DFT results

DFT (PBEsol) run on Au3Ba3Pd2 (space group Cmcm, no. 63) finished: volume = 27.7 Å3/atom
Boltzmann equation in r2SCAN, with Te's mass set to 51 run on NiTeO4 (space group P21/c), temperature: 300, mass of: Te, mass: 51.0 finished: average phonon linewidth-to-frequency ratio at room temperature from the r2SCAN Boltzmann transport equation with the mass of one element modified = 0.92 %, relative coherence contribution to the lattice thermal conductivity at room temperature (BTE, r2SCAN, one element's mass changed) = 1.71 %, 4-phonon to total scattering rate ratio τ_4ph⁻¹/τ_tot⁻¹ for heat-carrying modes with one element's mass rescaled (phonon BTE, r2SCAN, 300 K) = 4.7 %, mean free path Λ_50 at which the normalized cumulative κ_lat reaches 0.5 (r²SCAN BTE, one element's mass modified, T = 300 K) = 43.3 nm